- GeBi2Te4 (R-3m), -3.6% uniaxial strain along [11-20]: B1WC computed VBM–CBM gap 1.13 eV [experiment: unstrained GeBi2Te4 (R-3m): band gap 0.18 eV]
- Sc2MnAgC (P4/mmm): PBEsol+DMFT computed VBM–CBM gap 0.00 eV
- KLiSn4Cl10 (I422), at 1.5 GPa: HSE06@PBE computed VBM–CBM gap 3.68 eV
- WOCl2 (C2/m), at 6 GPa: HSE06 computed VBM–CBM gap 0.00 eV
- Ba2CoAuN (P4/mmm), -1% biaxial strain in the (001) plane: PBEsol+DMFT computed VBM–CBM gap 0.00 eV
- TiPdGe (P-62m), +2.4% uniaxial strain along [0001]: HSE12s computed VBM–CBM gap 0.00 eV
- TiSnS2Se2 (Cm), -2.4% uniaxial strain along [010]: HISS computed VBM–CBM gap 0.00 eV
- InGaS2Se (Cmc21): B1WC computed VBM–CBM gap 2.33 eV